Calculated properties

Crystal & Space group & Functional & Result \\
\hline
swedenborgite (Be$_4$NaO$_7$Sb) & - & DFT (r2SCAN) & 298 K rms displacement ⟨u_c²⟩^(1/2) of oxygen atoms 0.070 Å; O RMS displacement ⊥ c at 298 K 0.070 Å \\
Al$_3$Pt$_2$ & P-3m1, No. 164 & DFT (r2SCAN) & 298 K rms displacement ⟨u_c²⟩^(1/2) of platinum atoms 0.060 Å; Pt RMS displacement ⊥ c at 298 K 0.064 Å; 298 K rms displacement ⟨u_c²⟩^(1/2) of aluminum atoms 0.079 Å; Al RMS displacement ⊥ c at 298 K 0.075 Å \\
AlTaO4 & P21/c & DFT (r2SCAN) & rms displacement of O along the a axis at 298 K 0.067 Å; u$_{rms}$(O) along b at 298 K 0.070 Å; 298 K rms displacement ⟨u_c²⟩^(1/2) of oxygen atoms 0.069 Å \\
Cr$_2$MnSe$_4$ & C2/m, No. 12 & DFT (r2SCAN) & rms displacement of Se along the a axis at 298 K 0.089 Å; u$_{rms}$(Se) along b at 298 K 0.082 Å; 298 K rms displacement ⟨u_c²⟩^(1/2) of selenium atoms 0.082 Å \\
Fe$_6$Ge$_4$Sc & R-3m, No. 166 & DFT (r2SCAN) & 298 K rms displacement ⟨u_c²⟩^(1/2) of scandium atoms 0.068 Å; Sc RMS displacement ⊥ c at 298 K 0.081 Å; 298 K rms displacement ⟨u_c²⟩^(1/2) of iron atoms 0.082 Å; Fe RMS displacement ⊥ c at 298 K 0.071 Å; 298 K rms displacement ⟨u_c²⟩^(1/2) of germanium atoms 0.065 Å; Ge RMS displacement ⊥ c at 298 K 0.080 Å \\
KPb2Cl5 & P21/c & r2SCAN+rVV10 & rms displacement of Cl along the a axis at 298 K 0.142 Å; u$_{rms}$(Cl) along b at 298 K 0.142 Å; 298 K rms displacement ⟨u_c²⟩^(1/2) of chlorine atoms 0.151 Å \\
Ba2CuPO & P21/m & DFT (r2SCAN) & rms displacement of Ba along the a axis at 298 K 0.101 Å; u$_{rms}$(Ba) along b at 298 K 0.099 Å; 298 K rms displacement ⟨u_c²⟩^(1/2) of barium atoms 0.100 Å; rms displacement of Cu along the a axis at 298 K 0.107 Å; u$_{rms}$(Cu) along b at 298 K 0.095 Å; 298 K rms displacement ⟨u_c²⟩^(1/2) of copper atoms 0.100 Å \\
InPPd$_5$ & P4/mmm, No. 123 & DFT (r2SCAN) & 298 K rms displacement ⟨u_c²⟩^(1/2) of palladium atoms 0.075 Å; Pd RMS displacement ⊥ c at 298 K 0.079 Å; 298 K rms displacement ⟨u_c²⟩^(1/2) of indium atoms 0.078 Å; In RMS displacement ⊥ c at 298 K 0.079 Å; 298 K rms displacement ⟨u_c²⟩^(1/2) of phosphorus atoms 0.077 Å; P RMS displacement ⊥ c at 298 K 0.071 Å \\
AgInS$_4$Si & I-4, No. 82 & DFT (r2SCAN) & 298 K rms displacement ⟨u_c²⟩^(1/2) of silver atoms 0.164 Å; Ag RMS displacement ⊥ c at 298 K 0.165 Å; 298 K rms displacement ⟨u_c²⟩^(1/2) of indium atoms 0.125 Å; In RMS displacement ⊥ c at 298 K 0.112 Å; 298 K rms displacement ⟨u_c²⟩^(1/2) of silicon atoms 0.104 Å; Si RMS displacement ⊥ c at 298 K 0.108 Å \\
Cs$_2$S$_{10}$Sb$_2$Sn$_3$ & P2$_1$/c, No. 14 & r2SCAN+rVV10 & rms displacement of Cs along the a axis at 298 K 0.167 Å; u$_{rms}$(Cs) along b at 298 K 0.176 Å; 298 K rms displacement ⟨u_c²⟩^(1/2) of cesium atoms 0.151 Å; rms displacement of Sn along the a axis at 298 K 0.134 Å; u$_{rms}$(Sn) along b at 298 K 0.130 Å; 298 K rms displacement ⟨u_c²⟩^(1/2) of tin atoms 0.127 Å \\
Ca$_2$MoNbO$_6$ & P2$_1$/c, No. 14 & r2SCAN+U & rms displacement of Mo along the a axis at 298 K 0.054 Å; u$_{rms}$(Mo) along b at 298 K 0.052 Å; 298 K rms displacement ⟨u_c²⟩^(1/2) of molybdenum atoms 0.054 Å; rms displacement of O along the a axis at 298 K 0.080 Å; u$_{rms}$(O) along b at 298 K 0.080 Å; 298 K rms displacement ⟨u_c²⟩^(1/2) of oxygen atoms 0.082 Å \\
SiSn$_3$Zr$_5$ & P6$_3$/mcm, No. 193 & DFT (r2SCAN) & 298 K rms displacement ⟨u_c²⟩^(1/2) of zirconium atoms 0.071 Å; Zr RMS displacement ⊥ c at 298 K 0.071 Å; 298 K rms displacement ⟨u_c²⟩^(1/2) of tin atoms 0.080 Å; Sn RMS displacement ⊥ c at 298 K 0.068 Å; 298 K rms displacement ⟨u_c²⟩^(1/2) of silicon atoms 0.095 Å; Si RMS displacement ⊥ c at 298 K 0.071 Å \\
Ca2LaRuO6 & P-1 & DFT (r2SCAN) & rms displacement of Ru along the a axis at 298 K 0.058 Å; u$_{rms}$(Ru) along b at 298 K 0.057 Å; 298 K rms displacement ⟨u_c²⟩^(1/2) of ruthenium atoms 0.060 Å; rms displacement of O along the a axis at 298 K 0.090 Å; u$_{rms}$(O) along b at 298 K 0.089 Å; 298 K rms displacement ⟨u_c²⟩^(1/2) of oxygen atoms 0.096 Å \\
HfCoAs & Pnma & DFT (r2SCAN) & rms displacement of As along the a axis at 298 K 0.060 Å; u$_{rms}$(As) along b at 298 K 0.058 Å; 298 K rms displacement ⟨u_c²⟩^(1/2) of arsenic atoms 0.066 Å \\
ErAgW2O8 & C2/m & DFT (r2SCAN) & rms displacement of W along the a axis at 298 K 0.067 Å; u$_{rms}$(W) along b at 298 K 0.066 Å; 298 K rms displacement ⟨u_c²⟩^(1/2) of tungsten atoms 0.065 Å; rms displacement of O along the a axis at 298 K 0.086 Å; u$_{rms}$(O) along b at 298 K 0.090 Å; 298 K rms displacement ⟨u_c²⟩^(1/2) of oxygen atoms 0.088 Å \\
CaCrLaO$_6$Ti & Pc, No. 7 & r2SCAN+U & rms displacement of Ca along the a axis at 298 K 0.081 Å; u$_{rms}$(Ca) along b at 298 K 0.085 Å; 298 K rms displacement ⟨u_c²⟩^(1/2) of calcium atoms 0.084 Å; rms displacement of La along the a axis at 298 K 0.070 Å; u$_{rms}$(La) along b at 298 K 0.073 Å; 298 K rms displacement ⟨u_c²⟩^(1/2) of lanthanum atoms 0.069 Å \\